Computed values

Ge(110):H (1 H per top Ge), etch step (*Ge)(*GeH)2Ge• + CH3Cl(g) → (*Ge)(*GeH)2GeCl + CH3(g) (the dangling bond taking Cl from CH3Cl), supercell cross-section 1.36 nm²; r2SCAN+rVV10 (remark: its k-points omit Γ, so the gap may be too wide); vacuum-referenced energy of the slab's lowest unoccupied state after reaction and desorption of any volatile product -3.07 eV
hydrogen-passivated Si(100)-2×1 surface with one H bonded to each dimer Si atom, reaction Si-H* + W(NtBu)2(NMe2)2 → Si-NMe2* + WH(NtBu)2(NMe2) (ligand's swap with surface hydrogen), slab area 1.18 nm² per cell; HSE06-D3(BJ)//r2SCAN+rVV10 (remark: its k-points omit Γ, so the gap may be too wide); vacuum-referenced LUMO level of the slab after the step and desorption of any gaseous product -3.13 eV
otherwise pristine AlAs(110) surface, reaction H* + H* → H2(g) (recombinative desorption) at two bonded surface atoms (Al-H and As-H), slab area 1.36 nm² per cell; HSE06-D3(BJ)//r2SCAN+rVV10 (remark: its k-points omit Γ, so the gap may be too wide); vacuum-referenced LUMO level of the slab after the step and desorption of any gaseous product -3.79 eV
α-cristobalite SiO2(101) surface with 4.9 single silanol groups/nm², reaction O-Zr(C5H5)(OH)2* + H2O → O-Zr(OH)3* + CpH (co-reactant's ligand exchange; following O-H* + ZrCp(NMe2)3 → O-Zr(C5H5)(NMe2)2* + HNMe2 and then O-Zr(C5H5)(NMe2)2* + H2O → O-Zr(C5H5)(NMe2)(OH)* + HNMe2 and then O-Zr(C5H5)(NMe2)(OH)* + H2O → O-Zr(C5H5)(OH)2* + HNMe2; the grafted Zr is bonded to one O of the surface), slab area 1.63 nm² per cell; HSE06-D3(BJ)//r2SCAN+rVV10; vacuum-referenced LUMO level of the slab after the step and desorption of any gaseous product -1.43 eV